orthorhombic Sr3Cu2Sn7 (space group Cmmm, #65) was studied in DFT (r2SCAN), where its per-atom electron population of the occupied Cu(3d) states equals 9.7, its centroid of the occupied Cu 3d PDOS (EF = 0) equals -3.45 eV, its per-atom electron population of the occupied Sn(5s) states equals 1.6, its centroid of the occupied Sn 5s PDOS (EF = 0) equals -7.15 eV, its per-atom electron population of the occupied Sn(5p) states equals 3.0 and its centroid of the occupied Sn 5p PDOS (EF = 0) equals -2.55 eV.
tetragonal V8Ru (space group I4/mmm, #139) was studied in DFT (r2SCAN), where its per-atom electron population of the occupied V(3d) states equals 4.0, its centroid of the occupied V 3d PDOS (EF = 0) equals -1.46 eV, its per-atom electron population of the occupied Ru(4d) states equals 7.3 and its centroid of the occupied Ru 4d PDOS (EF = 0) equals -3.11 eV.
Within r2SCAN+U, monoclinic Sr6CrRu2O12 (space group C2/m, #12) is found to have a per-atom electron population of the occupied Cr(3d) states of 4.1, a centroid of the occupied Cr 3d PDOS (EF = 0) of -3.32 eV, a per-atom electron population of the occupied Ru(4d) states of 5.8, a centroid of the occupied Ru 4d PDOS (EF = 0) of -4.73 eV, a per-atom electron population of the occupied O(2p) states of 5.1 and a centroid of the occupied O 2p PDOS (EF = 0) of -3.76 eV.
monoclinic Tl2UGeSe4 (space group P2/m, #10) was studied in r2SCAN+rVV10, where its per-atom electron population of the occupied Ge(4s) states equals 1.9, its occupied Ge 4s band center relative to the valence band maximum equals -6.79 eV, its per-atom electron population of the occupied Ge(4p) states equals 1.8, its per-atom electron population of the occupied Se(4p) states equals 4.4 and its occupied Se 4p band center relative to the valence band maximum equals -2.74 eV.
Within DFT (r2SCAN), Ba3CaCu (space group Pm-3m) is found to have a per-atom electron population of the occupied Ba(5p) states of 6.0, a centroid of the occupied Ba 5p PDOS (EF = 0) of -14.62 eV, a per-atom electron population of the occupied Cu(3d) states of 9.9 and a centroid of the occupied Cu 3d PDOS (EF = 0) of -3.26 eV.
Within DFT (r2SCAN), Nb3CrGa2C2 (space group P3m1) is found to have a per-atom electron population of the occupied Nb(4d) states of 4.1, a centroid of the occupied Nb 4d PDOS (EF = 0) of -3.26 eV, a per-atom electron population of the occupied Cr(3d) states of 4.9, a centroid of the occupied Cr 3d PDOS (EF = 0) of -2.49 eV, a per-atom electron population of the occupied Ga(4s) states of 1.1 and a centroid of the occupied Ga 4s PDOS (EF = 0) of -6.37 eV.
hexagonal La2YCu6 (space group P6/mmm, #191) was studied in DFT (r2SCAN), where its per-atom electron population of the occupied Cu(3d) states equals 9.7 and its centroid of the occupied Cu 3d PDOS (EF = 0) equals -3.21 eV.
Within DFT (r2SCAN), tetragonal Ce3Ru4Ge13 (space group P42mc, #105) is found to have a per-atom electron population of the occupied Ge(4s) states of 1.4, a centroid of the occupied Ge 4s PDOS (EF = 0) of -8.26 eV, a per-atom electron population of the occupied Ge(4p) states of 2.5 and a centroid of the occupied Ge 4p PDOS (EF = 0) of -3.05 eV.